DFT-HSE06 predicts that Ag on Al's site in Ga7AlAs8 (F-43m) (an ordered alloy, with the pure elements as reservoirs) (remark: not checked against measurements) has a defect formation energy with EF halfway between the VBM and CBM of 2.67 eV, a stable charge state q at midgap EF of -1 e, a ΔEf(q = 0) with the Fermi energy at the VBM of 3.04 eV, a ΔEf(q = -1) with the Fermi energy at the VBM of 3.41 eV and a ΔEf(q = -2) with the Fermi energy at the VBM of 4.27 eV.
HSE06 on r2SCAN geometries gives an O atom (neighbours In at 2.08 Å (which has 5 O), In at 2.09 Å (4 O), In at 2.18 Å (6 O); 2.61 Å from the defect) at an O vacancy (charge 0; the missing O was bonded to 3 In and 1 Zn; nearest metals In at 1.7 Å, Zn at 1.9 Å, In at 2.5 Å, In at 2.6 Å and In at 3.2 Å) in amorphous InGaZnO_x (In/Ga/Zn molar ratio 2/1/3) (remark: such values missed their lab check; a learned potential made the glass; includes a lasting rearrangement of the glass) an electric quadrupole coupling constant C_Q of the O-17 nucleus of 3.80 MHz and a quadrupolar asymmetry of 0.67.
DFT-PBEsol predicts that a Zr monomer on Ru(0001) (remark: the same calculation in r2SCAN+rVV10 missed its lab check on metal adatoms) has an adatom adsorption energy E_ads (gas-phase atom as zero, negative if bound) of -7.839 eV.
RPBE//rev-vdW-DF2 predicts that the reaction CuCl* + H* → Cu* + HCl* on Al/Cu-terminated η2-CuAl(001) (axes b < c < a) (remark: only an estimate, as no saddle converged; the top lies below the separated reactants or products) has an activation energy relative to the separately adsorbed reactants of 1.75 eV.
LAK on r2SCAN geometries gives a Ga atom (neighbours O at 1.83, 1.87, 1.90 and 1.99 Å; nearest metal Ga at 2.92 Å; 2.13 Å from the defect) at an O vacancy (charge +1; the missing O was bonded to 3 Ga; nearest metals Ga at 1.9 Å, Ga at 2.1 Å, Ga at 2.9 Å, Ga at 3.0 Å and Zn at 3.5 Å) in amorphous Ga-Zn mixed oxide with a molar Ga-to-Zn ratio of 5:1 (remark: not checked against measurements; a learned potential made the glass; the isotropic part lacks core polarization; this form is never the stable one in HSE06) an isotropic component of the ⁶⁹Ga hyperfine coupling tensor of 254 MHz, a principal hyperfine parameter Aii(⁶⁹Ga), smallest by absolute value of 234 MHz, a principal value of A(⁶⁹Ga) with the second-largest magnitude of 236 MHz and a ⁶⁹Ga hyperfine coupling Azz (largest-magnitude principal value) of 292 MHz.
HSE06 ΔSCF predicts that a Si atom (bonded to 1 H at 1.49 Å and 3 Si at 2.31 to 2.53 Å; 3.9 Å from the defect's centre; 0.9 Å into the Si from the interface) at a regular Si-Si bond with added H (charge -1; 0.3 Å into the amorphous SiO2 from the interface) in a stack of SiO2 on Si(001) (remark: atoms' shifts narrowly missed their lab check; one small model of the interface; the passivant doesn't stay bonded at the defect; the frozen core made Si's shifts 12% too large in test molecules) has a Si 2p binding energy shift with respect to the average in the interior of defect-free silicon of -1.10 eV.
HSE06 on r2SCAN geometries gives phosphorus replacing silicon at the carbon core of the Lomer edge dislocation in carborundum (SiC) (No. 216) (Burgers vector 1/2⟨110⟩, line along ⟨110⟩, glide plane (001), core structure: 5/7 ring, one defect per 12.3 Å of line) (remark: not checked against measurements; the crystal between the cell's cores is strongly sheared) a lowest-formation-energy charge state in the dislocation core, EF at midgap of 1 e and a most stable charge state in the bulk with the Fermi level at mid-gap of 1 e.
r2SCAN+rVV10 gives a surface Hf atom (bonded to 6 O, and to Cl of the adsorbate; 1.6 Å below the adsorbate-free surface's top heavy atom; one of 2 alike) beside intact adsorbed SOCl2 on hydroxyl-covered monoclinic HfO2(-111) with OH densities of 2.3 nm⁻² (terminal) and 2.3 nm⁻² (bridging) (adsorbed at an areal density of 0.76/nm²) (remark: partly dissociated, with a bond stretched by over 18%; at best metastable, as a reacted form is lower) a smallest bond length d(Hf–O) of 1.96 Å, a longest Hf–O bond of 2.52 Å and a substrate–adsorbate bond distance d(Hf–Cl) of 2.53 Å.
optB88-vdW//rev-vdW-DF2 predicts that AlH(CH3)2* → AlH(CH3)* + CH3* on I-precovered, Al-terminated Al3Ta(110) (5.7 I/nm²) (slab area 1.4 × 10⁻¹⁴ cm² per cell) (remark: the same calculation in rev-vdW-DF2 missed its lab check on clean surfaces' barriers; an adsorbed state may be short-lived; the layer rearranges into a higher form than its reference, and a lower one may exist; only an estimate, as no saddle converged; further bonds break past the saddle) has an activation barrier relative to the adsorbed reactant of 0.47 eV.
DD-PBE0 on HSE06 geometries predicts that a substitutional Au dopant (Au_C) in cubic diamond (carbon) (charge q = +1, electron spin 1, symmetry ≈ C_3v) has a spin population summed over all Au atoms of 0.38 electrons and a spin population summed over all C atoms of 1.62 electrons.
LAK on r2SCAN geometries predicts that an O atom (bonded to 1 In and 2 Ga; 3.82 Å from the defect) at an O vacancy holding one H (charge +1; as H on metal; the missing O was bonded to 1 In and 2 Ga; nearest metals Ga at 1.6 Å, Ga at 2.0 Å, In at 2.5 Å, Ga at 3.3 Å and Ga at 3.6 Å) in amorphous In-Ga oxide (In:Ga = 1:5) (remark: such values missed their lab check; a learned potential made the glass) has an electric quadrupole coupling constant C_Q of the O-17 nucleus of 4.48 MHz.
DFT-HSE06 predicts that Ni at an interstitial site (Ni_i) in zinc-blende ZnS (No. 216) (remark: a lower state may be missing; this method missed its lab check on levels) has a full width at half maximum of the emission band at 300 K for hole capture at charge 0 of 0.39 eV.